With r2SCAN on HSE06 geometries, we obtain for Mn on Ga's site next to O on N's site in wurtzite GaN (P63mc) (charge +1, spin 2, about Cs symmetry, nucleus: Ga with 4 N at 1.94 to 1.98 Å, 3.24 Å from the atom with the most spin) (remark: the isotropic part lacks core polarization; in a test radical the isotropic part was over 25% off the all-electron value) an isotropic hf interaction constant a of ⁶⁹Ga of 18.7 MHz and an axial hyperfine coupling constant b of ⁶⁹Ga (with A∥ = a + 2b) of 1.01 MHz.
Calculations on Cl on O's site next to Li on Ga's site in β-Ga2O3 (C2/m) (charge 0, spin 1/2, on the Ga site with 4 O at a mean 1.84 Å and the O site with 3 Ga at a mean 1.91 Å, about C1 symmetry, nucleus: Ga with 4 O at 1.82 to 1.89 Å, 1.89 Å from the atom with the most spin) with DD-PBE0 on HSE06 geometries (remark: the isotropic part lacks core polarization) yield an isotropic hf interaction constant a of ⁶⁹Ga of -76.5 MHz and an axial hyperfine coupling constant b of ⁶⁹Ga (with A∥ = a + 2b) of 1.39 MHz.
With DD-PBE0 on HSE06 geometries, we obtain for a gallium-for-indium substitution complexed with a gallium-for-indium substitution in bixbyite In<sub>2</sub>O<sub>3</sub> (charge +1, spin 1/2, on the In site with 6 O at a mean 2.18 Å and the In site with 6 O at a mean 2.19 Å, about C1 symmetry, nucleus: Ga with 5 O at 1.90 to 2.06 Å, part of the defect, 2.75 Å from the atom with the most spin) (remark: the isotropic part lacks core polarization) an isotropic hf interaction constant a of ⁶⁹Ga of -37.3 MHz and an axial hyperfine coupling constant b of ⁶⁹Ga (with A∥ = a + 2b) of -0.57 MHz.
With PBEsol on HSE06 geometries, we obtain for a technetium-for-gallium substitution in InGaZnO<sub>4</sub> (P2/m, no. 10) (Ga and Zn ordered in rows, charge +1, spin 3/2, about Cs symmetry, nucleus: Ga with 4 O at 1.88 to 1.91 Å, 3.2 Å from the atom with the most spin) (remark: the isotropic part lacks core polarization) an isotropic hf interaction constant a of ⁶⁹Ga of 51.8 MHz and an axial hyperfine coupling constant b of ⁶⁹Ga (with A∥ = a + 2b) of 1.64 MHz.
Calculations on a chromium-for-gallium substitution in GaP (charge 0, spin 3/2, about C3v symmetry, nucleus: Ga with 4 P at 2.36 to 2.38 Å, 3.83 Å from the atom with the most spin, mean of 6 alike) with PBEsol on HSE06 geometries (remark: the isotropic part lacks core polarization) yield an isotropic hf interaction constant a of ⁶⁹Ga of 29.5 MHz and an axial hyperfine coupling constant b of ⁶⁹Ga (with A∥ = a + 2b) of 0.74 MHz.
With r2SCAN on HSE06 geometries, we obtain for As on Ga's site next to interstitial H in zinc-blende GaAs (F-43m) (charge 0, spin 1/2, about C3v symmetry, nucleus: Ga with 4 As at 2.44 to 2.46 Å and 1 H at 2.62 Å, 2.46 Å from the atom with the most spin, mean of 3 alike) (remark: this charge is never the stable one; the isotropic part lacks core polarization; in a test radical the isotropic part was over 25% off the all-electron value) an isotropic hf interaction constant a of ⁶⁹Ga of -22.8 MHz and an axial hyperfine coupling constant b of ⁶⁹Ga (with A∥ = a + 2b) of -0.65 MHz.
With r2SCAN on HSE06 geometries, we obtain for a silicon-for-hafnium substitution complexed with a gallium-for-hafnium substitution in HfZrO<sub>4</sub> (Pc, no. 7) (polar orthorhombic phase, Hf and Zr in alternate (001) planes, charge 0, spin 1/2, about C1 symmetry, nucleus: Ga with 4 O at 1.89 to 1.96 Å, part of the defect, 2.89 Å from the atom with the most spin) (remark: a lower, rearranged state exists; the isotropic part lacks core polarization; in a test radical the isotropic part was over 25% off the all-electron value) an isotropic hf interaction constant a of ⁶⁹Ga of -6.89 MHz and an axial hyperfine coupling constant b of ⁶⁹Ga (with A∥ = a + 2b) of 0.38 MHz.